{"formula": "HfO2", "sg": "#29", "case": "substitutional yttrium on the hafnium site paired with the hydrogen interstitial (Y_Hf–H_i), most stable geometry for each charge state", "xc": "r2SCAN", "remark": "not checked against measurements", "relaxation volume (charge state -2, electron reservoir at the VBM) [Å³]": 10.1, "defect relaxation volume in charge state -2 at EF = E_CBM [Å³]": 6.5, "change in formation energy per unit tensile biaxial strain in the (001) plane for charge state -2 with the Fermi level at the valence band maximum [meV/%]": -100, "dE_f/dε (uniaxial stress ∥ [100], tensile ε > 0, q = -2, EF = E_VBM) [meV/%]": 13}
{"formula": "4H-SiC", "case": "substitutional scandium on the silicon site paired with a silicon-on-carbon antisite defect (ScSi–SiC), most stable geometry for each charge state", "xc": "r2SCAN", "remark": "not checked against measurements", "relaxation volume (charge state +1, electron reservoir at the VBM) [Å³]": 18.1, "defect relaxation volume in charge state +1 at EF = E_CBM [Å³]": 18.5, "change in formation energy per unit tensile biaxial strain in the (001) plane for charge state +1 with the Fermi level at the valence band maximum [meV/%]": -434, "minimum ∂E_form/∂ε over orientations, uniaxial tension along [100] with lateral relaxation, charge state +1, Fermi level at Ev [meV/%]": -292, "maximum strain derivative of the defect formation energy over orientations, uniaxial tension along [100], charge state +1, Fermi level at the VBM [meV/%]": -40}